HfCl3(H2O)4⁺ (aq), pentagonal bipyramid, 2S+1 = 1
functional: B3LYP-D4/C-PCM with 12 explicit outer waters
average Hf–Cl bond length: 2.517 angstrom
mean Hf–O(water) bond distance: 2.201 angstrom
number of H-bonds donated to outer-shell waters: 7
number of H-bonds accepted from outer-shell waters: 3